With transition-state theory on optB88-vdW//r2SCAN+rVV10, we obtain for the reaction [C6H5N]H* + GaMe3 → [C6H5N]GaMe2* + CH4 (GaMe3 = trimethylgallium) at a full inhibitor layer of aniline (bound by aniline → C6H6N* + ½ H2; 2.6 per nm²) on clean Mo(110) (lateral cell area 1.54 nm², under 10 Pa of gas) (remark: not checked against measurements; with estimated vibrations) a log10 of the net rate per site in s⁻¹, ignoring competing reactions (150 °C) of -10.8, a log10 of the net rate per site in s⁻¹, ignoring competing reactions (250 °C) of -9.0 and a log10 of the net rate per site in s⁻¹, ignoring competing reactions (350 °C) of -7.7. With r2SCAN+rVV10 on rev-vdW-DF2 geometries, we obtain for an ordered monolayer of the amine C4H11N (R-NH2 → RNH2*, R = butyl) on clean Ru(0001) (grafting density 4.54 molecules/nm², 2 per simulation cell) (remark: this kind of calculation missed its lab check; such changes were mostly too negative) a change in work function on coating of -3.01 eV. Calculations on the gas-phase reaction Ir(EtCp)(chd) → Ir(EtCp) + chd (chd: 1,3-cyclohexadiene) with r2SCAN-D4//PBE0-D3(BJ) (remark: not checked against measurements) yield a reaction enthalpy at 298 K of 450.3 kJ/mol. With DFT-r2SCAN, we obtain for an O atom (bonded to 2 In and 1 Ga; to 3 In and 1 Ga without the defect; 2.60 Å from the defect) at an O vacancy holding one H (charge +1; as H on metal; the missing O was bonded to 2 In and 1 Ga; nearest metals Ga at 1.8 Å, In at 2.6 Å, In at 2.6 Å, Ga at 2.9 Å and In at 3.6 Å) in amorphous In-Ga oxide (In:Ga = 3:1) (remark: not checked against measurements; a learned potential made the glass; without the cell's charged background, about 0.2 eV higher per unit of positive charge; with the core hole its sign may differ) an initial-state O 1s binding-energy shift (relative to its element's mean in the defect-free film) of 0.29 eV and an initial-state O 1s binding-energy shift (relative to the same atom without the defect) of 0.01 eV. Calculations on hydroxylated α-Al2O3(0001) (15.3 nm⁻² bridging OH) with 0.7 nm⁻² of the OH exchanged for F (1.37 nm² supercell) with RPBE//r2SCAN+rVV10 yield a shift of the vacuum level from the unmodified surface (against the potential deep in the slab) of 0.14 eV. Calculations on an O atom (bonded to 1 In, 1 Ga and 1 Zn; 3.45 Å from the defect) at an O vacancy holding one H (charge +1; as H on metal; the missing O was bonded to 2 In and 1 Ga; nearest metals In at 2.1 Å, In at 2.2 Å, Ga at 2.9 Å, Zn at 3.8 Å and Zn at 4.1 Å) in amorphous InGaZnO4 of low density (5.53 g/cm³) with DFT-r2SCAN (remark: not checked against measurements; a learned potential made the glass; without the cell's charged background, about 0.2 eV higher per unit of positive charge; with the core hole its sign may differ) yield an initial-state O 1s binding-energy shift (relative to its element's mean in the defect-free film) of 0.39 eV and an initial-state O 1s binding-energy shift (relative to the same atom without the defect) of 0.08 eV. With r2SCAN+rVV10, we obtain for pseudomorphic Nb on W(110) (remark: this method missed its lab check on wetting) an energy per atom to add monolayer 1 from the unstrained bulk metal (negative if it wets) of -0.64 eV, an energy per atom to add monolayer 2 from the unstrained bulk metal of -0.08 eV, an energy per atom to add monolayer 3 from the unstrained bulk metal of 0.05 eV, a change in surface energy from the first monolayer, against the bulk metal of -1.46 J/m², a binding energy per atom of the first monolayer against free atoms (positive if bound) of 7.40 eV and an energy per atom to bury the first monolayer under the substrate's top layer of 0.45 eV. Calculations on the surface reaction CH3N(CH3)CHC(CH3)O(a) → CH3N(CH)CH3(a) + CH3CO(a) over Ni-terminated Ni2Si(100) (δ phase, axes b < a < c) with harmonic transition-state theory on rev-vdW-DF2 (remark: this method missed its lab check on barriers) yield a log10 of the forward rate constant in s⁻¹ (200 °C) of 1.7, a log10 of the forward rate constant in s⁻¹ (300 °C) of 4.0, a log10 of the forward rate constant in s⁻¹ (400 °C) of 5.6 and a log10 of the backward rate constant in s⁻¹ (300 °C, per site at unit coverages) of 5.5. With CCSD(T)//ωB97X-D3(BJ), we obtain for the gas-phase reaction Al(CH3CH(CH3)O)(CH3)2 + SiH(NH2)3 → AlH(CH3CH(CH3)O)(CH3) + Si(CH3)(NH2)3 (second reactant: a molecular model of a hydride on nitride; surface modeled: silicon nitride) (remark: not checked against measurements; the pair has a much lower bound form, so the molecule may stay on the site instead) a reaction enthalpy at 298 K of -3.3 kJ/mol. Calculations on polar orthorhombic (Pca21) HfO2 with In on 6.25% of the cation sites and compensating vacancies on 1.56% of the O sites (fully relaxed Hf30In2O63 supercell, one special quasi-random structure) with DFT-HSE06 (remark: not checked against measurements) yield a Hill bulk modulus of 217 GPa and a Hill shear modulus of 110 GPa. Calculations on an aluminum interstitial in 3C-silicon carbide in F-43m (N_defect = 1e20 cm^-3, charge state +3, free-carrier scattering omitted) with r2SCAN + T-matrix and Boltzmann transport (remark: this method missed its lab check on dopants that give free carriers; the defect's scattering is probably a little low; may not be converged in the phonon mesh) yield a lattice thermal conductivity at 200 K of 465 W/(m K), a lattice thermal conductivity at 400 K of 212 W/(m K) and a lattice thermal conductivity at 600 K of 143 W/(m K). Calculations on the gas-phase oxidative addition Ru(PhEt) + HCl → RuH(PhEt)Cl (PhEt: ethylbenzene) with PW6B95-D3(BJ)//ωB97X-D3(BJ) (ωB97X-V for some structures) (remark: the same calculation in ωB97M-V missed its lab check on transition metals' reaction enthalpies) yield a reaction enthalpy at 298 K of -232.9 kJ/mol. Calculations on an O atom (bonded to 3 In and 1 Ga; 3.27 Å from the defect) at interstitial H (charge -1; as H on metal; nearest metals Ga at 1.6 Å, In at 2.5 Å, In at 2.7 Å, Ga at 3.2 Å and Ga at 3.3 Å) in amorphous InGaZnO_x (In/Ga/Zn molar ratio 3/2/1) with HSE06 on r2SCAN geometries (remark: such values missed their lab check; a learned potential made the glass; usually not the lowest form at this charge; includes a lasting rearrangement of the glass; the sign means little, as η is near 1) yield a quadrupole coupling C_Q of ¹⁷O of 2.12 MHz. Calculations on an O atom (bonded to 1 In, 1 Ga and 1 Zn; 3.60 Å from the defect) at interstitial H (charge -1; as a hydroxyl; nearest metals In at 2.4 Å, In at 2.6 Å, Zn at 2.6 Å, In at 2.6 Å and In at 3.3 Å) in amorphous InGaZnO_x (In/Ga/Zn molar ratio 2/1/1) with LAK on r2SCAN geometries (remark: such values missed their lab check; a learned potential made the glass; it may ionize in a larger cell; metals trap two of the electrons, and in HSE06 such forms are almost never as stable as charge +1) yield a quadrupole coupling C_Q of ¹⁷O of 5.29 MHz. Calculations on the reaction NH3(g) + CH3* → NH2* + CH4(g) (exchange with a surface group; the molecule's H atom bonds to the surface group's C atom, and the rest of the molecule stays on the surface) at a surface Ga atom on H-passivated GaN(0001), except at the reaction site (three out of four top-layer atoms carry H, as does an Ga next to the site, 1.05 nm² simulation cell) with HSE06-D3(BJ)//r2SCAN+rVV10 (remark: not checked against measurements) yield an adsorption energy before reaction (negative if bound) of -1.95 eV, a reaction energy (from the separated reactants to the separated products) of -0.67 eV and a reaction energy (from the separated reactants to the adsorbed products, before desorption) of -0.62 eV. With r2SCAN+rVV10 on rescaled rev-vdW-DF2 geometries, we obtain for one carbon atom incorporated on the nickel sublattice of NiSi at 1.7 Å below the Ni/Si-terminated (111) face (indexed with b < a < c, C off-site after relaxation) (remark: the same calculation in rev-vdW-DF2 missed its lab check on pure metals) a substitution energy (C taken from gaseous CH4 minus 2 H2, Ni returned to ferromagnetic solid Ni) of 3.77 eV and a segregation energy (from the like site 4.0 Å deep, negative if this site is favored) of -0.43 eV. Calculations on an O atom (bonded to 1 In and 3 Zn at 1.96 to 2.23 Å) in In-Zn-O in the amorphous phase (In:Zn at. ratio 1:3) (melt-quench model no. 4, without defects) with LAK on r2SCAN geometries (remark: such values missed their lab check; a learned potential made the glass) yield a quadrupole coupling C_Q of ¹⁷O of -1.70 MHz. Calculations on S-substitutional Ti in freestanding ML 2H-MoS2 with DFT-HSE06 (remark: such sites, shapes and spins missed their lab check) yield a net spin moment (charge +1) of 1 μB, a distance from the Ti atom to its nearest neighbour, S (charge +1) of 2.51 Å, a Bader charge of the Ti atom (charge +1) of 1.26 e, a net spin moment (charge 0) of 0.0 μB, a distance from the Ti atom to its nearest neighbour, Mo (charge 0) of 2.54 Å and a Bader charge of the Ti atom (charge 0) of 1.22 e. Calculations on defect complex of W_Ga and H near the interface of amorphous HfO2 on amorphous InGa3Zn2O8 (d_int = 1.5 Å (in a-InGa3Zn2O8, from interface #1)) with TASK (remark: one site in one model; one charge is only metastable; the glass itself may hold the carrier; includes a wider rearrangement of the stack; the same calculation in HSE06 missed its lab check) yield a transition level above valence band of amorphous InGa3Zn2O8 (+4/+3) of 3.00 eV, a transition level above valence band of amorphous InGa3Zn2O8 (+3/+2) of 3.27 eV, a transition level above valence band of amorphous InGa3Zn2O8 (+3/+1) of 3.08 eV, a transition level above valence band of amorphous InGa3Zn2O8 (+2/+1) of 2.89 eV and a transition level above valence band of amorphous InGa3Zn2O8 (+1/0) of 3.59 eV. With DFT-r2SCAN, we obtain for an O atom (bonded to 3 Ga; 3.06 Å from the defect) (the higher in coupling of 2 such) at an O vacancy (charge 0; the missing O was bonded to 3 Ga; nearest metals Ga at 1.6 Å, Ga at 1.6 Å, Ga at 1.9 Å, Ga at 3.4 Å and Ga at 3.5 Å) in am-Ga2O3 (remark: such values missed their lab check; a learned potential made the glass) a quadrupole coupling C_Q of ¹⁷O of 4.92 MHz and a field-gradient asymmetry η of 0.72. Calculations on interstitial H (charge +1; 4.1 Å into the amorphous Al2O3 from the interface; nearest its centre are H at 0.0 Å, O at 1.0 Å and O at 1.5 Å) in a stack of a-Al2O3-coated a-In3GaZn2O8 with PBEsol on HSE06 geometries (remark: atoms' shifts narrowly missed their lab check; one small model of the interface; includes a wider rearrangement of the stack) yield an initial-state O 1s binding-energy shift caused by the defect (one atom 3.4 Å from the defect's centre) of 0.24 eV, an initial-state O 1s binding-energy shift caused by the defect (one atom 3.5 Å from the defect's centre, the lower in value of 2 sorts there) of 0.17 eV and an initial-state O 1s binding-energy shift caused by the defect (mean over 2 atoms 3.5 Å from the defect's centre, the higher in value of 2 sorts there) of 0.31 eV. With r2SCAN+rVV10, we obtain for the etch step (*Ge)(*GeH)(*Si)Si(OH) + H2O(g) + H2O(g) → (*GeH)(*Si)Si(OH)2 + *GeH + H2O(g) (H2O breaking the Si-Ge back bond, with a second H2O as the proton's relay) on Si0.5Ge0.5(100)-(2×1), with one H on each dimer atom (at the Si that starts bonded to O at 1.66, Si at 2.36, Ge at 2.40 and Ge at 2.47 Å, whose 2.40 Å bond breaks, 1.22 nm² cell) (remark: one random arrangement of the alloy) a zero-point correction to the activation barrier (from the adsorbed state) of -0.12 eV, a zero-point correction to the transition-state energy (relative to the separated reactants) of 0.07 eV, a zero-point correction to the co-adsorption energy of both molecules before reaction of 0.19 eV and a zero-point correction to the reaction energy (from the separated reactants to the separated products) of 0.02 eV. Calculations on Pt on B's site in h-BN in P63/mmc with DD-RSH-CAM yield a zero phonon line (hole capture at charge -1) of 3.72 eV, a relaxation energy (hole capture at charge -1) of 0.51 eV, a mean phonon energy (hole capture at charge -1) of 111 meV, a lower bound on the Huang Rhys factor (hole capture at charge -1) of 4.6, a classical barrier to nonradiative capture (hole capture at charge -1) of 4.99 eV and an emission peak if radiative (hole capture at charge -1) of 3.20 eV. With B2GP-PLYP-D3(BJ)//ωB97X-D3(BJ), we obtain for the gas-phase dissociative ionization e⁻ + TiCp2 → TiCp⁺ + Cp + 2 e⁻ (remark: not checked against measurements) a thermochemical threshold energy at 0 K of 10.42 eV.